DFT results

americium(III) chloride (AmCl$_3$) in P6$_3$/m, (0001) facet, 8.2 Å thick film
functional: LDA+U
E$_{vac}$ − E$_{CBM}$: 6.0 eV

W$_3$MoS$_6$Te$_2$ in P-6m2, neutral Mo on the Te site (MoTe), relative to the pure elements, supercell of 36 atoms
functional: rev-vdW-DF2
energy of formation: 2.7 eV

SnPtS$_3$Se in Cm
functional: HISS+SOC
remark: doubtful
electron effective mass m*: 0.72 m₀

Ti$_2$AgAl$_3$ (11-20) surface in P3m1, 7.3 Å thick film
functional: DFT-r2SCAN
surface formation energy: 1.4 J/m²

ScSeS in P-1
functional: SevenNet-l3i5 (machine-learned potential)
formation energy from the elements: -1.5 eV per atom

Mn$_2$Fe$_3$Pt$_2$Ni$_3$ (110) surface in P4mm, 5.5 Å thick film
functional: DFT-r2SCAN
remark: not the ground state
electron work function: 4.6 eV

AgCu (100) surface in P4/nmm, 7.1 Å thick film
functional: DFT-PBEsol
surface formation energy: 1.5 J/m²

HfRu$_2$Ge (110) surface in Fm-3m, 8.8 Å thick film
functional: DFT-r2SCAN
electron work function: 4.2 eV

CdZn$_4$S$_5$ in Imm2
functional: DFT-r2SCAN
formation energy from the elements: -1.0 eV per atom

Cd$_5$S$_3$Te$_2$ (11-20) surface in R3m, 6.4 Å thick film
functional: DFT-PBEsol
surface formation energy: 0.3 J/m²

C14 Laves phase LuRe$_2$
functional: DFT-PBEsol
volume: 18 A^3/atom

HgGaTeI, 2D form
functional: r2SCAN+rVV10
remark: doubtful
E$_{vac}$ − E$_{CBM}$: 3.8 eV

La$_2$Ga$_2$Sn in P4/mbm, neutral Ga monovacancy (VGa), 30-atom supercell
functional: DFT-r2SCAN
maximum change in position of a host atom: 0.100 Å

Sr2Ag4BiSb3 in P-4m2
functional: DFT-PBEsol
near-Fermi-level density of states (DOS, window half-width ≈ 0.4 eV): 0.260 states/eV per atom

Ga5Al3P5As3 in P1, neutral F interstitial, 32-atom cell, from the pure elements
functional: SevenNet-l3i5 (machine-learned potential)
energy of formation: -2.5 eV

Cd7ZnS8 in Amm2, Ga substituting for Cd (site 2 of 5), 1 in 14
functional: DFT-PBEsol
substitution energy: 0.7 eV